First-principles data

| Crystal | System | Functional | Remark | C_Q(⁶⁷Zn) [MHz] | Electric field gradient asymmetry parameter |
|---|---|---|---|---|---|
| InGaZnO4 in the amorphous state | Zn atom (neighbours O at 1.95, 1.96 and 2.01 Å; H at 1.64 Å; nearest metal Ga at 2.83 Å; 1.64 Å from the defect) at interstitial H (charge -1; as H on metal; nearest metals Zn at 1.7 Å, Ga at 1.7 Å, Ga at 3.1 Å, In at 3.4 Å and In at 3.4 Å) | LAK on r²SCAN geometries | such values missed their lab check; a learned potential made the glass; usually not the lowest form at this charge; includes a lasting rearrangement of the glass | 21.1 | 0.72 |